Computed values

At the HSE06 hybrid DFT level, Ba6MoW3O18 in R3 shows a Ba$_3$W$_2$O$_9$–Ba$_3$Mo$_2$O$_9$ mixing energy (R$\bar{3}$c endmembers as reference) of -0.658 meV atom⁻¹.